Calculated properties

| Crystal | Symmetry | Case | Method | Result |
|---|---|---|---|---|
| tetragonal MgBeSi2P4 | I-4 | antimony atom occupying a silicon lattice site | the study of a defect (r²SCAN, against HSE06's band edges) | energy of formation of the defect with the Fermi energy at the gap centre, in the growth limit that favours it 0.92 eV; mid-gap defect formation energy minimised over sites and allowed chemical potentials 0.92 eV |
| beta-InSe | P63/mmc | Ni on In's site | the study of a defect (r²SCAN+rVV10, against HSE06's band edges) | energy of formation of the defect with the Fermi energy at the gap centre, in the growth limit that favours it 1.30 eV |
| rhombohedral ScSb3Te6 | R-3m | carbon atom occupying a tellurium lattice site | the study of a defect (r²SCAN+rVV10, against HSE06's band edges) | energy of formation of the defect with the Fermi energy at the gap centre, in the growth limit that favours it 3.83 eV |
| rhombohedral GeAs2Se4 | R-3m | lithium interstitial defect | the study of a defect (r²SCAN+rVV10, against HSE06's band edges) | energy of formation of the defect with the Fermi energy at the gap centre, in the growth limit that favours it 0.78 eV; interstitial formation energy at mid-gap (elemental reference) -1.33 eV |
| rhombohedral ordered In0.2Ga0.8Sb | R3m | palladium atom occupying an indium lattice site | the study of a defect (r²SCAN+rVV10, against HSE06's band edges) | energy of formation of the defect with the Fermi energy at the gap centre, in the growth limit that favours it 1.25 eV |
| orthorhombic YF3 | Pnma | interstitial N | the study of a defect (r²SCAN, against HSE06's band edges) | energy of formation of the defect with the Fermi energy at the gap centre, in the growth limit that favours it 7.46 eV; interstitial formation energy at mid-gap (elemental reference) 6.43 eV |
| o-hafnium oxide | Pca21 | fluorine interstitial defect | the study of a defect (r²SCAN, against HSE06's band edges) | energy of formation of the defect with the Fermi energy at the gap centre, in the growth limit that favours it 0.99 eV; interstitial formation energy at mid-gap (elemental reference) -1.81 eV |
| chalcopyrite CdGeAs2 | I-42d | interstitial Ni | the study of a defect (r²SCAN, against HSE06's band edges) | energy of formation of the defect with the Fermi energy at the gap centre, in the growth limit that favours it 1.68 eV; interstitial formation energy at mid-gap (elemental reference) 1.21 eV |
| zinc-blende GaAs | F-43m | Hg on Ga's site | the study of a defect (r²SCAN, against HSE06's band edges) | energy of formation of the defect with the Fermi energy at the gap centre, in the growth limit that favours it 0.62 eV |
| orthorhombic copper(I) dicyanamide | Cmcm | zinc interstitial defect | the study of a defect (r²SCAN+rVV10, against HSE06's band edges) | energy of formation of the defect with the Fermi energy at the gap centre, in the growth limit that favours it 2.31 eV; interstitial formation energy at mid-gap (elemental reference) 1.65 eV |
| trigonal ordered Mg0.8Cd0.2Te | P3m1 | sodium atom occupying a magnesium lattice site | the study of a defect (r²SCAN+rVV10, against HSE06's band edges, with one trapped carrier's self-interaction removed) | energy of formation of the defect with the Fermi energy at the gap centre, in the growth limit that favours it 0.36 eV |
| monoclinic cadmium zinc oxide (Cd5ZnO6) | C2/m | silver interstitial defect | the study of a defect (r²SCAN, against HSE06's band edges) | energy of formation of the defect with the Fermi energy at the gap centre, in the growth limit that favours it 2.58 eV; interstitial formation energy at mid-gap (elemental reference) 2.58 eV |